Simulation summary

Formula & Symmetry & Case & Theory & Density of states within about 0.2 eV of the Fermi energy [states/eV per atom] & Intraband plasma frequency ω_p (isotropic average) [eV] & ρ × λ (directional average) [10⁻¹⁶ Ω m²] & E_strained − E_unstrained [meV per atom] & Shear component of the stress tensor [GPa] \\
\hline
Ga₂Li₃ & R-3m, #166 & +5.4% shear strain between [0001] and [11-20] & r2SCAN meta-GGA & 0.175 & 5.675 & 15.69 & 3.980 & 1.716 \\